When gaseous PH2Br⁻ (doublet, anion of: bromophosphine) is calculated with ωB97X-D3(BJ), the zero-point energy is 0.426 eV.

We ran ωB97X-D3(BJ) on gaseous InH(OiPr)⁺ (singlet, cation of: hydrido(isopropoxo)indium) and found that its zero-point energy is 2.849 eV.

When gaseous Ir(MeCp)⁺ (doublet, cation of: (methylcyclopentadienyl)iridium) is calculated with ωB97X-D3(BJ), the zero-point energy is 3.034 eV.

When gaseous SiI(OMe)2 (name: iododimethoxosilicon) is calculated with ωB97X-D3(BJ), the zero-point energy is 2.366 eV.